Formula	System	Theory	Remark	Initial-state Zn 1s binding-energy shift (relative to its element's mean in the defect-free film) [eV]	Initial-state Zn 1s binding-energy shift (relative to the same atom without the defect) [eV]
InGaZnO₄ quenched into the amorphous state at 270 K ps⁻¹	Zn atom (bonded to 4 O; 3.74 Å from the defect) at an O vacancy (charge 0; the missing O was bonded to 1 In and 2 Zn; nearest metals Zn at 1.4 Å, In at 1.7 Å, Zn at 1.8 Å, In at 3.2 Å and Zn at 3.5 Å)	DFT (r2SCAN)	not checked against measurements; a learned potential made the glass; the structure isn't a minimum in HSE06; with the core hole its sign may differ	-0.18	-0.03